Computed values

formula & symmetry & method & net spin moment [μ_B/atom] \\
\hline
W6Re2PtC7 & P-6m2 & DFT (r2SCAN) & 0.0 \\
Ag5PbF8 & #82 & DFT (r2SCAN) & 0.0 \\